First-principles data

crystal	symmetry	method	inverse range of the screening [Å⁻¹]
Ag2BrCl	R-3m	a fit to the RPA's screening (on r2SCAN's bands)	1.33
magnesium iodide (MgI2)	P-3m1	a fit to the RPA's screening (on r2SCAN's bands)	1.11